{"compound": "bare W(110)", "system": "B atom (bonded to 3 Cl, and to 3 W of the surface) of intact adsorbed BCl3, coverage 0.88 per nm²", "method": "RPBE ΔSCF on r²SCAN+rVV10 geometries", "remark": "its lab check passed, but had no case like this; at best metastable, as a reacted form is lower", "core-level B 1s binding energy (from the Fermi level, calibrated to one measured line) [eV]": 192.05}